Cd3ZnMgSTe4 (Cc, #9) by HSE06 (remark: doubtful: it includes the strain energy of another functional's geometry) => energy of mixing from Mg2Cd3STe4 and Zn2Cd3STe4 in the Imm2 structure 0.935 meV/atom
Cd6Zn3MgS2Te8 (P1, #1) by HSE06 (remark: doubtful: it includes the strain energy of another functional's geometry) => energy of mixing from Mg2Cd3STe4 and Zn2Cd3STe4 in the Imm2 structure 0.924 meV/atom